First-principles data

When Cd substituting for In in InNa3O2 (space group Pmmm) (1 in 4) is calculated with DFT-PBE, the N(E) within ~0.4 eV of E_F is 0.216 states/eV per atom.
When a Zn-on-Ni substitution (Zn_Ni) (next to 4 Mn and 8 Ni) in tetragonal Ni6PdMn (space group P4/mmm) (16.7% Zn doping) is calculated with WC, the N(E) within ~0.4 eV of E_F is 1.262 states/eV per atom, the spin polarization near E_F is -12.13 %, the total spin magnetic moment of the cell is 5.012 μB and the highest spin magnetic moment among all atomic sites is 2.994 μB.